Calculated properties

Compound & System & Functional & Remark & log10 of the uptake rate on TiN(100) over that on SiO$_{2}$ at 250 °C & log10 of the uptake rate on TiN(100) over that on SiO$_{2}$ at 400 °C & log10 of the uptake rate on TiN(100) over that on SiO$_{2}$ at 550 °C \\
\hline
pristine TiN(100) against an amorphous SiO$_{2}$ surface carrying 4.1 OH groups per nm² & initial uptake of TiI4 with no inhibitor, p$_{precursor}$ = 10 Pa & transition-state theory on r²SCAN+rVV10 (no better than guessing on published processes) & this method missed its lab check on sticking probabilities; first steps on ideal surfaces, not a film's selectivity; one patch of a glass that a learned potential made; the slab has a lower form; this approach missed its lab check on selectivity; uptake on SiO2 may be too low; uptake on TiN(100) may be too high & 2.6 & 3.3 & 3.7 \\